First-principles data

87R-SiC, biaxially strained by +2.4% in the (0001) plane by PBEsol -> E(ε) − E(0) 21.00 meV/atom, mean in-plane stress σ∥ (positive = tensile) 12.94 GPa
PtSn2ZrS8 [#156] by r2SCAN+rVV10 -> mean atomic volume 21.8 Å^3/atom